Computed values

[PBEsol] Pd5Al3 (P63/mcm), neutral Pd vacancy (8-fold site), 32-atom cell, Al-rich: defect formation energy = 0.28 eV
[r²SCAN+D3(BJ)-ATM] SbSeCl (C2/m), sheet, 2 layers: computed VBM–CBM gap = 1.33 eV